DFT results

| crystal | symmetry | system | theory | remark | result |
|---|---|---|---|---|---|
| 4H-carborundum | P63mc | complex of a hydrogen interstitial defect and silicon-site boron (H_i–B_Si), lowest-energy configuration for each charge state | DD-r2SCAN | not checked against measurements | transition level above valence band (0/-1) 3.20 eV; pressure coefficient of the transition level's height above the valence band (0/-1) 6 meV/GPa; pressure coefficient of the transition level's depth below the conduction band (0/-1) -3 meV/GPa |
| HfO2 | Pca21 | Au on Hf's site | HSE | spin-orbit coupling matters here, and is left out; less sure for a partly filled d or f shell; the host's gap may be too narrow | transition level above valence band (+1/0) 1.27 eV; transition level below conduction band (+1/0) 4.81 eV; transition level above valence band (0/-1) 1.52 eV; transition level below conduction band (0/-1) 4.56 eV; transition level above valence band (-1/-2) 3.06 eV; transition level below conduction band (-1/-2) 3.02 eV |
| beta-trisilicon tetranitride | - | silicon-site bismuth (Bi_Si), total magnetic moment 0 μB for q = -1 and 1 μB for q = -2 | HISS | it has rearranged away from the named sites; this method missed its lab check | transition level above valence band (-1/-2) 5.47 eV; transition level below conduction band (-1/-2) 1.15 eV |
| m-zirconium(IV) oxide | - | zirconium-site magnesium (Mg_Zr), lowest-energy configuration for each charge state | DD-r2SCAN | not checked against measurements | transition level above valence band (0/-2) 1.68 eV; pressure coefficient of the transition level's height above the valence band (0/-2) 6 meV/GPa; pressure coefficient of the transition level's depth below the conduction band (0/-2) -4 meV/GPa |